Simulation summary

[GGA-PBEsol] Fe1 Pd1 Si2 Zr1 [I-4m2, tetragonal], (100) face, 5.8 Å thick layer (remark: doubtful): calculated energy gap = 0.00 eV